DFT results

Compound, Case, Functional, Remark, Result
amorphous Ga-Zn oxide (Ga:Zn = 5:1), "Zn atom (bonded to 4 O; to 5 O without the defect; 2.43 Å from the defect) at interstitial H (charge +1; as a hydroxyl; nearest metals Ga at 2.3 Å, Ga at 2.4 Å, Zn at 2.4 Å, Ga at 2.7 Å and Ga at 2.8 Å)", HSE06 on r2SCAN geometries, such values missed their lab check; a learned potential made the glass, zinc-67 quadrupolar coupling C_Q -21.7 MHz
aqueous half-reaction [MoCl2(OH)3(H2O)]⁻ + H⁺ + e⁻ ⇌ [MoCl2(OH)2(H2O)2]⁻, -, PBE0-D3(BJ)/SMD//B3LYP-D4 with no outer waters, the same calculation in ωB97M-V/SMD missed its lab check; the method's mean absolute error on like measurements is 0.38 V, E°_red (vs. SHE) -0.41 V
bare Ru(0001) surface, "bis(ethylcyclopentadienyl)ruthenium adsorbed on a full inhibitor layer of 1,3-dimethylimidazol-2-ylidene (bound by IMe → C5H7N2* + ½ H2; 3.8 per nm²), lateral cell area: 1.57 nm²", transition-state theory on optB88-vdW//r2SCAN+rVV10, not checked against measurements; with estimated vibrations, "Arrhenius activation energy E_a,des for desorption of the intact molecule, T = 250 °C 0.72 eV; log10 of the first-order rate constant for molecular desorption in s⁻¹ at 150 °C 9.7; log10 of the first-order rate constant for molecular desorption in s⁻¹ at 250 °C 11.3; log10 of the first-order rate constant for molecular desorption in s⁻¹ at 350 °C 12.4"
hydroxylated α-Al₂O₃(0001) surface with 15.3 bridging OH groups per nm², "surface O atom (bonded to H and 2 Al, and to Hf of the adsorbate; donating an H bond to O; level with the adsorbate-free surface's top heavy atom) beside the adsorbed product of the step O-Hf(NEtMe)3* + H2O → O-Hf(NEtMe)2(OH)* + HNEtMe (earlier: Hf(NEtMe)4 binds at O-H and loses NEtMe as HNEtMe), adsorbate coverage of 0.73 per nm²", PBEsol ΔSCF on r2SCAN+rVV10 geometries, "its lab check passed, but had no case like this; the product may have lower forms", "O 1s BE (vs. E_vac of the adsorbate-free surface, one-point calibration to experiment) 535.95 eV; O 1s chemical shift referenced to the substrate's own O 1s line 1.61 eV"
"self-supporting (101)-cut sheet of orthorhombic HfO₂ (polar space group Pmn2_1, No. 31) made up of 6 layers of cations", "indexed on a 3.4 × 5.1 × 3.8 Å cell, with 1 × (OH⁻ added on the positive face and H⁺ added on the negative face) per 26 Å² cell, faces named by its polarization as cut", PBEsol on r2SCAN+rVV10 geometries, "not checked against measurements; the film left that phase as it relaxed, and what it became depends on the search; rough, as the bare film leaves this phase", "ΔE per surface charge pair added by H₂O uptake, vs. the bare slab (negative if favorable) -0.083 eV"
Rh (single atom) / free-standing pristine 1L 1T-HfS₂, transition-state structure for through-plane migration across the sheet, r2SCAN+rVV10, -, E_def of the sheet 2.61 eV
wurtzite-structure AlN with 16.7% of its cation sites occupied by Sc, "(0001) film, +3% biaxial strain, one Al₄₀Sc₈N₄₈ SQS, lowest-barrier unconstrained switching path found, 48 f.u.", DFT (PBEsol), not checked against measurements, barrier height for polarization switching 56.1 meV per formula unit
bare W(110) surface, "(cyclopentadienyl)trimethoxohafnium adsorbed on a full inhibitor layer of bis(dimethylamino)dimethylsilane (bound by SiMe2(NMe2)2 → SiC4H12N* + C2H6N*; 1.3 per nm²), less one molecule per cell,, lateral cell area: 1.48 nm²", rev-vdW-DF2//r2SCAN+rVV10, not checked against measurements, molecular ΔE_ads (negative for binding) -2.27 eV
"F-covered GaN(101̄0) at a coverage of 6.1 F atoms/nm², starting from the clean surface", lateral cell area of 0.99 nm², HSE06//r2SCAN+rVV10, "a rebuilt layer, which a real surface needn't reach", "E_vac(modified) − E_vac(unmodified), each relative to the potential deep in the slab 1.91 eV"
the aqueous cleavage of the Si-N bond of Si(NH2)2F-NHSiH3 (a cluster model of silicon nitride) by H3PO4, "2 further explicit waters, etchant at 1 mol/L, associative path", r2SCAN-D4/SMD//B3LYP-D4, this method missed its lab check, "ΔG(INT3, adduct) vs. separated reactants at 25 °C -68.1 kJ/mol; G_rel of the 4th intermediate (adduct, 25 °C, separated reactants as reference) -72.7 kJ/mol; Gibbs energy change from the separated reactants to the fifth intermediate (adduct) at 25 °C -94.7 kJ/mol; ΔG(TS6, Si–N cleavage) vs. separated reactants at 25 °C -78.4 kJ/mol; Gibbs free energy of the product complex relative to the separated reactants at 25 °C -98.6 kJ/mol"
amorphous InGaZnO₄ (a-InGaZnO₄), "O atom (bonded to 1 In, 1 Ga and 2 Zn; 3.56 Å from the defect) at an O vacancy holding one H (charge -1; as H on metal; the missing O was bonded to 3 In; nearest metals In at 1.9 Å, In at 2.0 Å, In at 2.2 Å, Zn at 3.0 Å and In at 3.1 Å)", HSE06 on r2SCAN geometries, "such values missed their lab check; a learned potential made the glass; it may ionize in a larger cell; metals trap two of the electrons, and in HSE06 such forms are almost never as stable as charge +1; the sign means little, as η is near 1", ¹⁷O quadrupole coupling C_Q (eQV_zz/h) -1.30 MHz
gas-phase DEA reaction PtH₂ + e⁻ → PtH + H⁻, -, CCSD(T)//ωB97X-D3(BJ), "not checked against measurements; includes a large, rough spin-orbit shift", thermodynamic threshold (T = 0 K) 2.41 eV
gaseous NiF(OH), name: fluoro(hydroxo)nickel, B2GP-PLYP-D3(BJ)//ωB97X-D3(BJ), not checked against measurements; spin-contaminated, vertical first electron affinity 1.65 eV; adiabatic electron affinity (EA_a) 1.86 eV; anion VDE 2.03 eV
"layered hexagonal Al₀.₆₇Sc₀.₃₃N co-doped with 4.17 cat% Zn and 4.17 cat% Ti, held flat", "stress-free, Al₂₈Sc₁₆Ti₂Zn₂N₄₈ SQS supercell, one configuration", HSE06 on r2SCAN+rVV10 geometries, not checked against measurements, "valence band edge relative to the wurtzite VBM, with levels aligned at the anions 0.96 eV; ΔCBM vs. wurtzite, anion alignment -0.38 eV"
amorphous indium gallium zinc oxide with an atomic ratio of In:Ga:Zn = 2:1:1, "In atom (neighbours O at 2.04, 2.04, 2.18, 2.18 and 2.29 Å; nearest metal Zn at 2.92 Å; 2.57 Å from the defect) at interstitial H (charge +1; as a hydroxyl; nearest metals In at 2.6 Å, Ga at 2.6 Å, In at 2.7 Å, Ga at 2.8 Å and In at 2.8 Å)", HSE06 ΔSCF on r2SCAN geometries, "not checked against measurements; a learned potential made the glass; without the cell's charged background, about 0.2 eV higher per unit of positive charge", In 3d core-level shift (CLS) from the mean In binding energy in the pristine film 0.53 eV
the Σ33 (225)[1-10] symmetric tilt grain boundary in fcc Rh, -, DFT (PBEsol), the same calculation in r2SCAN missed its lab check; a lower structure may exist, γ_GB 1.205 J/m2